Within EV93, indium sulfide (In2S3) (space group C2/m, No. 12) is found to have a theoretical direct gap E_g,dir of 1.387 eV. Experimentally, In2S3 (β, tetragonal, spinel type, I41/amd) has a smallest direct gap of 2.03 eV.
ZnBeSi2Sb4 (space group I-4, No. 82) was studied in HSE06, where its theoretical direct gap E_g,dir equals 1.445 eV and its hole eff. mass (directional harmonic avg.) equals 0.164 m0.